DFT results

Calculations on RbLiGa2S4 (I-4) with PET-OMAD-S (machine-learned potential) yield a Hill-averaged shear modulus G_H of 11.96 GPa, a Hill-averaged Young's modulus of 31.92 GPa, a stiffness matrix element C11 of 63.77 GPa, a stiffness matrix element C12 of 26.57 GPa, a stiffness matrix element C13 of 25.63 GPa and a stiffness matrix element C33 of 30.35 GPa.
Calculations on monoclinic ordered AlP0.5Sb0.5 (Cm) with r2SCAN yield an average volume per atom of 24.6 Å3/atom.
Calculations on monoclinic Al2B2N2SbAs (Cm) (constrained to the Ga2B2N2SbAs lattice) with r2SCAN yield a near-Fermi-level density of states (DOS, window half-width ≈ 0.2 eV) of 0.035 states/eV per atom.
Calculations on Mg2CdZnSe4 (I-42m) with PET-OMAD-S+D3(BJ) (machine-learned potential) yield an average volume per atom of 24.8 Å3/atom.
Calculations on titanite-type CaGe2O5 (C2/c) (+1% (001) biaxial strain) with r2SCAN yield a lowest Γ-point phonon frequency excluding acoustic modes (imaginary reported as negative) of 85.16 cm-1, a direction-averaged optical dielectric constant of 3.542 and a polarization-averaged long-wavelength refractive index of 1.882.
Calculations on monoclinic Gd3RbNa2S6 (C2/m) with SevenNet-0 (machine-learned potential) (remark: without LO-TO splitting) yield an ω_max(Γ) of 266 cm-1.
Calculations on tetragonal ScTiAg (P4/nmm) with BEEF-vdW yield an average volume per atom of 19.6 Å3/atom.
Calculations on orthorhombic ordered In0.4Ga0.2Al0.4As (Imm2) with PBEsol yield a ΔE_f of -0.30 eV per atom.
Calculations on tetragonal Ag4TiTe4 (I-42m) (-4.5% (110) biaxial strain) with PBEsol yield an average volume per atom of 26.7 Å3/atom.
Calculations on Ca2Sb (P4/nmm) (on the lattice of Y2Sb) with PBEsol (remark: doubtful) yield a bulk resistivity at room temperature of 193.4 micro-ohm cm.
Calculations on orthorhombic B5N4As (Imm2) with PET-OMat-S (machine-learned potential) yield a ΔE_f of -0.58 eV per atom.
Calculations on cubic SnHfO3 with MACE-MPA-0 (machine-learned potential) yield a S-wave velocity of the polycrystalline material of 2.974 km/s and a Debye temperature from elastic wave velocities of 408.8 K.